DFT results

At the PBEsol on r2SCAN+rVV10 geometries level, polar orthorhombic Pca2₁ HfO2 with an O vacancy at the 180° domain wall on (010) (defect of charge +1 at the 4-coordinated O site (0.25, 0.25, 0.25) in paraelectric parent coordinates, one per 53 Å² of wall, tetragonal pattern unreversed, polar layers unshifted, oxygen staying within its cation tetrahedron as the wall advances) (remark: not checked against measurements; uncorrected for its images' field, which can attract the wall) shows a barrier to the wall stepping through the defect in the more favourable direction of 0.051 eV, an Ea for the wall step through the defect, harder direction of 0.405 eV, a highest overall energy barrier for domain-wall motion past the defect in the easier direction of 0.679 eV and a maximum cumulative energy rise as the domain wall passes the defect, harder direction of 0.679 eV.